Compound, Symmetry, Case, Theory, Remark, Result
CdAgRbSe2, "I-4m2, tetragonal", -, r2SCAN, -, bulk modulus 28 GPa
Ga3Co2FeZr3, "P-62m, hexagonal", -, WC, -, density of states within about 0.4 eV of the Fermi level 0.793 states/eV per atom; spin polarisation near the Fermi level -8.03 %; largest spin moment on one atom 0.881 μB
indium monosulfide, "R-3m, rhombohedral", "nanosheet, 4 layers", HSE06+D3, -, mean electron effective mass 0.21 m_e
NiLi2O2, -, "(0001) slab, about 10 Å thick", LDA+U, -, largest spin moment on one atom 1.734 μB
Au2ScMgSi2, "Amm2, orthorhombic", "Ge incorporated on the Si sublattice (GeSi), 1 in 8", PBEsol, -, density of states within about 0.4 eV of the Fermi level 0.304 states/eV per atom
CaPtSn, P-62m, "(10-10) surface, 12.7 Å film", r²SCAN+SOC, doubtful: it includes the strain energy of another functional's geometry, surface energy 1.01 J/m2
AuCu3-type uranium trialuminide, -, -, HSEsol, not the ground state, net magnetic moment 0.71 μB/atom
LaCsSTe, "R3m, rhombohedral", "neutral missing Cs atom (VCs), 28-atom cell", vdW-DF-C09, doubtful, net spin moment of the cell 0.143 μB; largest spin moment on one atom 0.019 μB